HSE06 hybrid DFT predicts that a (001) slab of Ag3SbF12 (No. 2) (outermost layer a half layer of F, subsurface F and F, from the bulk band edges) has a CBM depth below vacuum of 7.12 eV.
r2SCAN meta-GGA predicts that the hafnium–indium anti-site defect pair in hafnium indium carbide MAX phase (charge: 0) has a swap energy ΔE_swap for two nearby atoms of 5.21 eV.
r2SCAN meta-GGA gives a random solid solution of Zr0.875Ce0.125O2 (No. 14) a V/N of 12.2 Å³ per atom.
r²SCAN+rVV10 with HSE06 band edges gives N on S's site in SrY2S4 (Cmcm) (site 8f at 0 0.27 0.61) (remark: further charges may be stable) a (0/+3) thermodynamic transition level above the valence band edge of 0.32 eV, a (0/+3) thermodynamic transition level below the conduction band edge of 1.92 eV, a (-1/0) thermodynamic transition level above the valence band edge of 0.59 eV and a (-1/0) thermodynamic transition level below the conduction band edge of 1.65 eV.
HSE06 hybrid DFT gives a (101) slab of In4(P2S6)3 (No. 14) (outermost layer 2 S (out of In2P2S6), subsurface PS3 (out of InP2S6), InPS3 (out of InP2S6), In2P2S4 (out of In2P2S6) and InP2S6, from the bulk band edges) an ionisation energy of 6.92 eV.
r2SCAN meta-GGA gives a (01-1) slab of Ta6S (No. 2) (outermost layer Ta, subsurface Ta and TaS) an outward relaxation of surface Ta atoms relative to the slab center of -0.29 Å.
r²SCAN with HSE06 band edges predicts that a nitrogen-on-oxygen antisite defect (N_O) in Ag3NSeO3 (No. 161) (in equilibrium with the phases into which the crystal would decompose) has a formation energy in the +1 charge state with the Fermi level at the valence band maximum of 3.24 eV, a formation energy in the 0 charge state with the Fermi level at the valence band maximum of 2.42 eV and a formation energy in the -1 charge state with the Fermi level at the valence band maximum of 3.56 eV.
PBE0 predicts that the titanium-gallium pair (Ti_Hf–Ga_Hf) in HZO (No. 7) (an ordered alloy) (remark: some electrons of Ga_Hf–Ti_Hf(-4) may be the host's own; the host may rearrange around Ga_Hf–Ti_Hf(-4)) has a binding energy of the complex for Ga_Hf′′ + Ti_Hf′′ -> (Ga_Hf–Ti_Hf)′′′′ (isolated defects minus complex) of -0.25 eV.
r2SCAN meta-GGA predicts that a (001) slab of Ti4N5 (No. 87) (outermost layer Ti4N5, subsurface Ti4N5) has an isotropic part of the surface stress tensor (positive for tension) of 2.8 N/m.
HSE06 hybrid DFT predicts that C vacancy in MgB12C2 (Imma) has a (+1/+2) thermodynamic transition level above the valence band edge of 0.25 eV, a (+1/+2) thermodynamic transition level below the conduction band edge of 2.69 eV, a (0/+1) thermodynamic transition level above the valence band edge of 0.71 eV, a (0/+1) thermodynamic transition level below the conduction band edge of 2.23 eV, a (-1/0) thermodynamic transition level above the valence band edge of 1.59 eV and a (-1/0) thermodynamic transition level below the conduction band edge of 1.35 eV.
r²SCAN+U gives the (110) surface of Ni(BF4)F (C2/c) (ending in F over B, F and F, from the bulk band edges) an ionisation energy of 9.62 eV.
r²SCAN with HSE06 band edges predicts that a missing sulfur atom (v_S) in silver bismuth sulfide (No. 166) (remark: further charges may be stable) has a free-to-bound emission linewidth at 300 K (hole capture in charge state +1) of 0.30 eV.
r²SCAN+rVV10 predicts that a (101) slab of K2NaAlP2 (No. 72) (outermost layer P, subsurface K2NaAl, from the bulk band edges) has an ionisation energy of 3.49 eV.
r2SCAN meta-GGA predicts that the (010) surface of TiGeSi (C2/c) (ending in Ge over Ti) has an isotropic part of the surface stress tensor (positive for tension) of 1.4 N/m.
HSE06 hybrid DFT predicts that a (100) slab of inverse perovskite Ba3GeO (No. 62) (outermost layer 2 Ba, subsurface Ge, from the bulk band edges) has an ionisation energy of 1.65 eV.
DD-RSH-CAM predicts that interstitial Cr in tetragonal BaTiO3 (P4mm) (remark: By its imaginary polar vibration the perfect crystal would distort at 0 K, and these numbers are for the undistorted form) has an emission FWHM at 300 K for electron capture in charge state +3 of 0.74 eV.
r²SCAN+rVV10 gives a (001) slab of Ba3SrS4 (No. 123) (outermost layer BaS, subsurface BaS and BaS, from the bulk band edges) an ionisation energy of 4.54 eV.
r2SCAN meta-GGA predicts that a neutral missing sulfur atom (v_S) in FeMo3S4 (No. 2) (site 2i at 0.14 0.72 0.89, S-rich) has a ΔEf without atomic relaxation of 3.73 eV and a ΔM_tot of 0.0 Bohr magnetons.
r2SCAN meta-GGA gives a (10-1) slab of calcium selenite (No. 14) (outermost layer O, subsurface O and CaO, from the bulk band edges) an ionisation energy of 6.90 eV.
r²SCAN with HSE06 band edges predicts that cerium at the strontium position (Ce_Sr) in tetragonal strontium titanate (remark: further charges may be stable; By its imaginary polar vibration the perfect crystal would distort at 0 K, and these numbers are for the undistorted form) has a zero-phonon line (ZPL) for hole capture at q = +1 of 1.98 eV, a relaxation energy E_rel (hole capture, initial charge +1) of 0.75 eV, a ⟨ħω⟩ (h⁺ capture, initial q = +1) of 60 meV, a lower-bound estimate of the Huang–Rhys parameter S for hole trapping in charge state +1 of 12.5, a classical barrier height Eb for nonradiative h⁺ capture at q = +1 of 0.51 eV and a photoluminescence peak energy for radiative recombination of a valence-band hole with the defect in charge state +1 of 1.23 eV.
r²SCAN+rVV10 gives magnesium thiogallate (No. 166) a strain ε of the layer when freed from the bulk of 0.0 %, a centre-to-centre layer separation in the crystal of 12.22 Å and a nearest atom-pair distance across the interlayer gap of 3.82 Å.
r²SCAN with HSE06 band edges predicts that a sulfur interstitial (S_i) in Al2CS (No. 122) has a zero-phonon line (ZPL) for hole capture at q = 0 of 1.50 eV and a relaxation energy E_rel (hole capture, initial charge 0) of 1.32 eV.
r²SCAN with HSE06 band edges gives an oxygen interstitial (O_i) in rhombohedral perovskite lanthanum gallate (remark: further charges may be stable) a zero-phonon line (ZPL) for hole capture at q = -2 of 2.76 eV, a relaxation energy E_rel (hole capture, initial charge -2) of 1.67 eV, a photoluminescence peak energy for radiative recombination of a valence-band hole with the defect in charge state -2 of 1.09 eV and a free-to-bound emission linewidth at 300 K (hole capture in charge state -2) of 0.74 eV.
r²SCAN+rVV10 gives the (110) surface of AgCuHgSnSe4 (I-4) (ending in CuSnSe2 over Se) a workfunction of 4.73 eV.